Simulation summary

compound & space group & theory & remark & B/G ratio & compressional wave velocity [km s⁻¹] & transverse speed of sound [km s⁻¹] & average elastic wave velocity vm [km s⁻¹] & Debye temperature (ΘD) [K] & κL,min [W m⁻¹ K⁻¹] \\
\hline
Ag3Zr & Pmmn & r2SCAN meta-GGA & metallic, and in good metals electrons carry most of the heat & 3.18 & 4.24 & 2.00 & 2.25 & 254 & 0.66 \\